Computed values

## Ga₄InAlP₄As₂(010) surface (space group Cm), 17.8 Å film
DFT-PBEsol results
electron affinity χ: 4.45 eV